Computed values

1. Cu2CdSiS2TeSe in #1: DFT (LDA) (remark: doubtful: it includes the strain energy of another functional's geometry) mixing energy relative to Cu2CdSiS2Se2 and Cu2CdSiS2Te2 in the C2 structure 6.236 meV per atom